Calculated properties

Crystal & Space group & System & Method & Remark & Result \\
\hline
CaMgZn2Al & I-4m2 & (100) surface, 8.4 Å film & DFT (LDA) & - & near-Fermi-level density of states (DOS, window half-width ≈ 0.2 eV) 0.592 states/eV per atom \\
MgRh$_{2}$Si & Cmcm, orthorhombic & - & r2SCAN+rVV10 & - & near-Fermi-level density of states (DOS, window half-width ≈ 0.2 eV) 0.460 states/eV per atom \\
NiAuIn$_{2}$ & - & thin (11-20)-oriented layer, about 8 Å thick, with Ag for the outermost In & MGGAC & - & near-Fermi-level density of states (DOS, window half-width ≈ 0.2 eV) 0.392 states/eV per atom \\
PtAg$_{2}$ & P-3m1, trigonal & - & r2SCAN+SOC & - & near-Fermi-level density of states (DOS, window half-width ≈ 0.2 eV) 0.357 states/eV per atom; average band velocity magnitude at E$_{F}$ 8.533 10⁵ m/s \\
AgInSn$_{3}$ & C2/m, monoclinic & - & OFR2 & - & near-Fermi-level density of states (DOS, window half-width ≈ 0.2 eV) 0.462 states/eV per atom \\
(11-20)-oriented NbCu$_{2}$ surface & P6/mmm, hexagonal & 10.6 Å film & HISS & - & near-Fermi-level density of states (DOS, window half-width ≈ 0.2 eV) 0.553 states/eV per atom \\
(1 1 0)-oriented Sc$_{2}$ZrZn surface & P4/mmm, tetragonal & 9.0 Å film & HISS & - & near-Fermi-level density of states (DOS, window half-width ≈ 0.2 eV) 0.447 states/eV per atom \\
(1 0 0)-oriented D022 WNi$_{3}$ surface & - & 7.1 Å film & DFT (r2SCAN) & - & near-Fermi-level density of states (DOS, window half-width ≈ 0.2 eV) 0.635 states/eV per atom \\
(1 0 0)-oriented LaTaGe surface & P4/nmm, tetragonal & 4.0 Å film & optB88-vdW & - & near-Fermi-level density of states (DOS, window half-width ≈ 0.2 eV) 0.956 states/eV per atom \\
(1 1 0)-oriented MgCo$_{3}$Al$_{2}$ surface & P4/mmm, tetragonal & 6.1 Å film & DFT (PBEsol) & - & near-Fermi-level density of states (DOS, window half-width ≈ 0.2 eV) 1.233 states/eV per atom; spin polarization P close to the Fermi level -51.98 %; highest spin magnetic moment among all atomic sites 0.657 Bohr magnetons \\
(1 1 0)-oriented Ge$_{3}$Se$_{4}$ surface & C2/m, monoclinic & 14.3 Å film & OFR2 & - & near-Fermi-level density of states (DOS, window half-width ≈ 0.2 eV) 0.249 states/eV per atom \\
(1 0 0)-oriented BaPt$_{2}$Ga$_{2}$ surface & P4/nmm, tetragonal & 6.7 Å film & HISS & doubtful & near-Fermi-level density of states (DOS, window half-width ≈ 0.2 eV) 0.326 states/eV per atom \\
(11-20)-oriented CuGaSn surface & R-3m, rhombohedral & 10.7 Å film & DFT (PBEsol) & doubtful & near-Fermi-level density of states (DOS, window half-width ≈ 0.2 eV) 0.354 states/eV per atom \\
Mo$_{3}$Ru$_{2}$Ni & P-6m2, hexagonal & - & HISS & - & near-Fermi-level density of states (DOS, window half-width ≈ 0.2 eV) 0.570 states/eV per atom \\
MnFe$_{3}$Co & Cm, monoclinic & - & hybrid DFT (HSE06) & - & near-Fermi-level density of states (DOS, window half-width ≈ 0.2 eV) 0.240 states/eV per atom; spin polarization P close to the Fermi level -19.07 %; highest spin magnetic moment among all atomic sites 3.608 Bohr magnetons \\
Co2AlGe2 & P-3m1 & (0001) surface, 9.4 Å film & DFT (r2SCAN) & - & near-Fermi-level density of states (DOS, window half-width ≈ 0.2 eV) 0.371 states/eV per atom \\